rhombohedral ZnIn2SnO6 (R3, #146) was studied in G0W0@r2SCAN, where its calculated excess of the least direct gap over the band gap by G0W0, before the exciton equals 0.06 eV.

trigonal Sc4In2O9 (P-3c1, #165) was studied in G0W0@r2SCAN, where its calculated excess of the least direct gap over the band gap by G0W0, before the exciton equals 0.00 eV.

spinel ZnIn2O4 was studied in G0W0@r2SCAN, where its calculated excess of the least direct gap over the band gap by G0W0, before the exciton equals 0.04 eV.